When ordered MgTe0.75Se0.25 (space group Pmn2_1) is calculated with DFT (r2SCAN), the formation energy is -1.16 eV per atom. When Ca3PbTi4O12 (space group Pm) is calculated with r2SCAN+rVV10, the formation energy is -3.27 eV per atom. We ran r2SCAN+rVV10 on Sb3TeS2 (space group P-3m1) and found that its formation energy is -0.17 eV per atom. When CsNa2BN2 (space group I4/mmm) is calculated with hybrid DFT (HSE06), the formation energy is -0.48 eV per atom. We ran hybrid DFT (HSE06) on Sr6CdZr(BO3)6 (space group R-3) and found that its formation energy is -2.85 eV per atom. We ran hybrid DFT (HSE06) on Ba3Ti3O8 (space group C2/m) and found that its formation energy is -3.07 eV per atom. We ran DFT (r2SCAN) on HfMoAl (space group Cmcm) and found that its formation energy is -0.36 eV per atom. We ran DFT (r2SCAN) on SrCu3Si2 (space group P6/mmm) and found that its formation energy is -0.15 eV per atom.